| Compound | Symmetry | Case | Functional | Remark | Result |
|---|---|---|---|---|---|
| Cs2Hg2Sb2Se3S3 | Cm, No. 8 | - | LAK | doubtful: it includes the strain energy of another functional's geometry | mixing energy relative to CsHgSbSe3 and CsHgSbS3 in the Cmc21 structure 21.62 meV atom⁻¹ |
| Cu3Sn | P63/mmc | neutral H interstitial, 24-atom cell | BLYP | - | electronic DOS in a window of about ±0.4 eV centered on the Fermi energy 0.262 states/eV per atom |
| Ta3Si5Ge | C2, No. 5 | - | DFT-r2SCAN | - | theoretical band gap 0.00 eV |
| MoReS2Te2 | Imm2, No. 44 | Sb substituting for Re, 1 in 4 | PET-OMat-S (machine-learned potential) | - | substitution energy 2.43 eV |
| Hf4N3 | R3m, No. 160 | (11-20) surface plane, 6.4 Å film | DFT-r2SCAN | - | electronic DOS in a window of about ±0.2 eV centered on the Fermi energy 0.561 states/eV per atom |
| TaPtSe4 | P-3m1, No. 164 | neutral native Pt interstitial, 24-atom cell | DFT (LDA) | - | electronic DOS in a window of about ±0.4 eV centered on the Fermi energy 0.416 states/eV per atom |
| TiSiN2O | Cc, No. 9 | - | DFT-PBEsol | - | shortest interatomic distance 1.637 Å |
| delta-titanium dihydride | Fm-3m, No. 225 | N substituting for H, 1 in 16 | DFT-r2SCAN | - | lattice parameter a 4.465 Å; doped-site bond distance d_avg, averaged over the 4 nearest neighbours 1.916 Å; relative variation of the volume per atom 3.838 % |